DFT results

1. CuGa2AsSe2 in I-4m2: Boltzmann equation in r2SCAN proportion of κ_L due to wave-like phonon tunnelling at room temperature (Boltzmann equation, r2SCAN) 1.12 %, max/min LTC anisotropy at room temperature (DFT-r2SCAN + BTE) 1.51, lowest directional κ_L at room temperature (r2SCAN, phonon BTE) 7.16 W/m-K, average phonon broadening relative to mode frequency at room temperature from the BTE with the r2SCAN functional 1.47 %, r2SCAN direction-averaged lattice thermal conductivity κ_L at room temperature 9.58 W/m-K
2. CaSn(BO3)2 in R-3: Boltzmann equation in r2SCAN proportion of κ_L due to wave-like phonon tunnelling at room temperature (Boltzmann equation, r2SCAN) 2.30 %, max/min LTC anisotropy at room temperature (DFT-r2SCAN + BTE) 1.88, r2SCAN phonon thermal conductivity κ_ph in the direction of poorest heat conduction at room temperature 6.84 W/m-K, average phonon broadening relative to mode frequency at room temperature from the BTE with the r2SCAN functional 1.25 %, isotropic average of the lattice thermal conductivity tensor at room temperature (Boltzmann transport, r2SCAN meta-GGA) 10.85 W/m-K
3. TaBO4 in I41/amd: Boltzmann equation in r2SCAN proportion of κ_L due to wave-like phonon tunnelling at room temperature (Boltzmann equation, r2SCAN) 1.00 %, max/min LTC anisotropy at room temperature (DFT-r2SCAN + BTE) 1.20, lowest directional κ_L at room temperature (r2SCAN, phonon BTE) 43.12 W/m-K, average phonon broadening relative to mode frequency at room temperature from the BTE with the r2SCAN functional 0.65 %, isotropic average of the lattice thermal conductivity tensor at room temperature (Boltzmann transport, r2SCAN meta-GGA) 46.04 W/m-K, isotropically averaged lattice contribution to the thermal conductivity for a crystallite size of 20 nm at room temperature (DFT, r2SCAN) 9.02 W/m-K
4. Ba2InO3I in P4/nmm: Boltzmann equation in r2SCAN+rVV10 proportion of κ_L due to wave-like phonon tunnelling at room temperature (Boltzmann equation, r2SCAN) 12.45 %, average phonon broadening relative to mode frequency at room temperature from the BTE with the r2SCAN functional 5.04 %, isotropic average of the lattice thermal conductivity tensor at room temperature (Boltzmann transport, r2SCAN meta-GGA) 1.81 W/m-K
5. Cu2In2Se3S in C2: Boltzmann equation in r2SCAN+rVV10 proportion of κ_L due to wave-like phonon tunnelling at room temperature (Boltzmann equation, r2SCAN) 1.59 %, max/min LTC anisotropy at room temperature (DFT-r2SCAN + BTE) 1.08, lowest directional κ_L at room temperature (r2SCAN, phonon BTE) 6.78 W/m-K, average frequency-normalised phonon broadening at room temperature from r2SCAN including dispersion interactions 3.3 %, isotropic average of the lattice thermal conductivity tensor at room temperature (Boltzmann transport, r2SCAN meta-GGA) 7.01 W/m-K
6. Y2ZrO5 in Pnma: Boltzmann equation in r2SCAN proportion of κ_L due to wave-like phonon tunnelling at room temperature (Boltzmann equation, r2SCAN) 10.00 %, max/min LTC anisotropy at room temperature (DFT-r2SCAN + BTE) 1.31, lowest directional κ_L at room temperature (r2SCAN, phonon BTE) 5.85 W/m-K, r2SCAN average phonon linewidth-to-frequency ratio at room temperature 1.9 %, isotropic average of the lattice thermal conductivity tensor at room temperature (Boltzmann transport, r2SCAN meta-GGA) 6.76 W/m-K
7. CaCu2O4 in I4_1/a: Boltzmann equation in r2SCAN proportion of κ_L due to wave-like phonon tunnelling at room temperature (Boltzmann equation, r2SCAN) 1.96 %, max/min LTC anisotropy at room temperature (DFT-r2SCAN + BTE) 1.33, lowest directional κ_L at room temperature (r2SCAN, phonon BTE) 15.01 W/m-K, average phonon broadening relative to mode frequency at room temperature from the BTE with the r2SCAN functional 0.96 %, r2SCAN direction-averaged lattice thermal conductivity κ_L at room temperature 16.67 W/m-K
8. BaSiP2 in C2/c: Boltzmann equation in r2SCAN+rVV10 proportion of κ_L due to wave-like phonon tunnelling at room temperature (Boltzmann equation, r2SCAN) 20.24 %, max/min LTC anisotropy at room temperature (DFT-r2SCAN + BTE) 1.80, lowest directional κ_L at room temperature (r2SCAN, phonon BTE) 0.73 W/m-K, average phonon broadening relative to mode frequency at room temperature from the BTE with the r2SCAN functional 3.67 %, isotropic average of the lattice thermal conductivity tensor at room temperature (Boltzmann transport, r2SCAN meta-GGA) 1.12 W/m-K
9. alpha-Al2O3 in R-3c: Boltzmann equation in r2SCAN proportion of κ_L due to wave-like phonon tunnelling at room temperature (Boltzmann equation, r2SCAN) 1.71 %, max/min LTC anisotropy at room temperature (DFT-r2SCAN + BTE) 1.10, lowest directional κ_L at room temperature (r2SCAN, phonon BTE) 34.66 W/m-K, average phonon broadening relative to mode frequency at room temperature from the BTE with the r2SCAN functional 0.73 %, isotropic average of the lattice thermal conductivity tensor at room temperature (Boltzmann transport, r2SCAN meta-GGA) 35.84 W/m-K, isotropically averaged lattice contribution to the thermal conductivity for a crystallite size of 20 nm at room temperature (DFT, r2SCAN) 12.7 W/m-K [experiment: thermal conductivity = 29 W/(m K) (99% alumina)]
10. aluminum monoselenide in P6_3/mmc: Boltzmann equation in r2SCAN+rVV10 proportion of κ_L due to wave-like phonon tunnelling at room temperature (Boltzmann equation, r2SCAN) 0.14 %, max/min LTC anisotropy at room temperature (DFT-r2SCAN + BTE) 17.52, lowest directional κ_L at room temperature (r2SCAN, phonon BTE) 2.00 W/m-K, average phonon broadening relative to mode frequency at room temperature from the BTE with the r2SCAN functional 0.63 %, isotropic average of the lattice thermal conductivity tensor at room temperature (Boltzmann transport, r2SCAN meta-GGA) 24.09 W/m-K
11. ZnIn2SnP4 in I-42m: Boltzmann equation in r2SCAN proportion of κ_L due to wave-like phonon tunnelling at room temperature (Boltzmann equation, r2SCAN) 0.18 %, max/min LTC anisotropy at room temperature (DFT-r2SCAN + BTE) 1.01, lowest directional κ_L at room temperature (r2SCAN, phonon BTE) 38.14 W/m-K, average phonon broadening relative to mode frequency at room temperature from the BTE with the r2SCAN functional 0.33 %, r2SCAN direction-averaged lattice thermal conductivity κ_L at room temperature 38.31 W/m-K
12. zinc blende magnesium telluride: Boltzmann equation in r2SCAN proportion of κ_L due to wave-like phonon tunnelling at room temperature (Boltzmann equation, r2SCAN) 0.64 %, max/min LTC anisotropy at room temperature (DFT-r2SCAN + BTE) 1.00, lowest directional κ_L at room temperature (r2SCAN, phonon BTE) 18.13 W/m-K, average phonon broadening relative to mode frequency at room temperature from the BTE with the r2SCAN functional 0.78 %, r2SCAN direction-averaged lattice thermal conductivity κ_L at room temperature 18.1 W/m-K